isolated Cr⁰–Br⁰ atom pair, lowest-energy spin-unrestricted solution found
functional: scalar-relativistic Hartree-Fock
remark: unlike r2SCAN's
2M_S at R = 0.25 Å: 3
2M_S at R = 1 Å: 5

an isolated pair of neutral Co and Rh atoms, lowest electronic state found, spin-unrestricted
functional: scalar-relativistic r²SCAN
2M_S at R = 1.6 Å: 4
2M_S at R = 1.8 Å: 4
2M_S at R = 2 Å: 4

isolated Rb⁰–Au⁰ atom pair, lowest-energy spin-unrestricted solution found
functional: scalar-relativistic CCSD(T)
remark: unlike r2SCAN's
2M_S at R = 0.6 Å: 0.00
2M_S at R = 0.7 Å: 0.00

isolated Sr⁰–La⁰ atom pair, lowest-energy spin-unrestricted solution found
functional: scalar-relativistic CCSD(T)
remark: unlike r2SCAN's
2M_S at R = 1.5 Å: 3
2M_S at R = 2.2 Å: 1

isolated Si⁰–Mo⁰ atom pair, lowest-energy spin-unrestricted solution found
functional: scalar-relativistic PBE0
remark: unlike r2SCAN's
2M_S at R = 0.35 Å: 0.00
2M_S at R = 1.3 Å: 2

an isolated pair of neutral W and Re atoms, lowest electronic state found, spin-unrestricted
functional: scalar-relativistic LDA
remark: unlike r2SCAN's
2M_S at R = 0.6 Å: 3

an isolated pair of neutral Ca and La atoms, lowest electronic state found, spin-unrestricted
functional: scalar-relativistic r²SCAN
2M_S at R = 0.8 Å: 1
2M_S at R = 0.9 Å: 1
2M_S at R = 1 Å: 3
2M_S at R = 1.1 Å: 3
2M_S at R = 1.2 Å: 5
2M_S at R = 1.3 Å: 5

isolated Sn⁰–Pb⁰ atom pair, lowest-energy spin-unrestricted solution found
functional: scalar-relativistic PBE0
remark: unlike r2SCAN's
2M_S at R = 0.5 Å: 2

isolated Fe⁰–Ir⁰ atom pair, lowest-energy spin-unrestricted solution found
functional: scalar-relativistic MP2
remark: unlike r2SCAN's
2M_S at R = 1.5 Å: 1

isolated Mn⁰–Fe⁰ atom pair, lowest-energy spin-unrestricted solution found
functional: scalar-relativistic r²SCAN
remark: spin-contaminated, so the true ground state's may differ
2M_S at R = 0.2 Å: 1
2M_S at R = 0.25 Å: 1
2M_S at R = 1.6 Å: 3
2M_S at R = 1.8 Å: 3

isolated As⁰–Sr⁰ atom pair, lowest-energy spin-unrestricted solution found
functional: scalar-relativistic r²SCAN
2M_S at R = 2.4 Å: 1

isolated Be⁰–Ne⁰ atom pair, lowest-energy spin-unrestricted solution found
functional: scalar-relativistic CCSD(T)
remark: unlike r2SCAN's
2M_S at R = 0.2 Å: 0.00
2M_S at R = 0.25 Å: 0.00
2M_S at R = 0.3 Å: 0.00
2M_S at R = 0.35 Å: 0.00